Q: What does PET-MAD-S 1.6 (machine-learned potential) give for Ga3Al3P2Bi4 in P3m1?
A: The elastic stiffness coefficient c$_{44}$ is 23.39 GPa, the isotropic Poisson ratio (VRH) is 0.270, the v$_L$ (polycrystal) is 3.849 km s⁻¹, the transverse sound velocity v$_t$ of the polycrystalline aggregate is 2.159 km s⁻¹ and the Debye temperature from elastic wave velocities is 235.5 K.

Q: What does MS0 give for yttrium hypocarbide electride in R-3m?
A: The heat of formation is -0.38 eV per atom.

Q: What does PBEsol give for MgHfPd$_2$ in Fm-3m (+3% equibiaxial strain in (111), other strain components zero)?
A: The near-Fermi-level density of states (DOS, window half-width ≈ 0.2 eV) is 0.599 states/eV per atom, the average v$_F$ is 5.938 10⁵ m/s, the strain energy E$_s$ is 27.82 meV/atom and the ⟨σ$_∥$⟩ (tension positive) is 8.250 GPa.

Q: What does PBEsol give for hexagonal tantalum heminitride in P-31m?
A: The near-Fermi-level density of states (DOS, window half-width ≈ 0.4 eV) is 0.368 states/eV per atom.

Task: estimate the PBEsol result for Pb$_4$HgTeSe$_4$ in I4/m.
Answer: elastic stiffness coefficient c$_{33}$ 121.3 GPa, elastic stiffness coefficient c$_{44}$ 14.06 GPa, isotropic Poisson ratio (VRH) 0.357, v$_L$ (polycrystal) 2.931 km s⁻¹, transverse sound velocity v$_t$ of the polycrystalline aggregate 1.381 km s⁻¹ and Debye temperature from elastic wave velocities 151.9 K

Task: estimate the r2SCAN result for YSc2In2N5 in Cm (+4.5% biaxial strain in the (001) plane).
Answer: static dielectric constant 131.7

Q: What does HSE06 give for PtAg$_2$Au in P4/mmm?
A: The calculated band gap is 0.00 eV.

Q: What does HSE06 give for Cs$_2$Li$_4$Br$_5$Cl in I-42m (+2.4% shear, axes [100] and [001])?
A: The calculated band gap is 5.88 eV.